Simulation summary

orthorhombic ordered TiGe0.5Si0.5 in No. 51 was studied in r2SCAN+rVV10, where its density of states within about 0.2 eV of the Fermi energy equals 0.362 states/eV per atom.
Within r²SCAN, tetragonal YMo5 in No. 123 (on the lattice of ScMo5) is found to have a density of states within about 0.2 eV of the Fermi energy of 0.715 states/eV per atom, a polarization-averaged intraband plasma energy of 6.059 eV, an ab-plane unscreened plasma frequency of 6.705 eV, a c-axis unscreened plasma energy of 4.498 eV, a (ρλ)_avg over directions of 8.296 10⁻¹⁶ Ω m² and a basal-plane ρλ of 6.684 10⁻¹⁶ Ω m².
MgAuAgIn in F-43m was studied in PBEsol, where its density of states within about 0.2 eV of the Fermi energy equals 0.230 states/eV per atom, its mean Fermi speed equals 13.18 10⁵ m/s, its Hill-averaged shear modulus GH equals 20.50 GPa, its E_VRH equals 57.30 GPa, its elastic constant C11 equals 98.15 GPa and its elastic constant C12 equals 90.58 GPa.
Within r²SCAN, rhombohedral In2Ga3AsBi4 in No. 160 is found to have a density of states within about 0.2 eV of the Fermi energy of 0.131 states/eV per atom.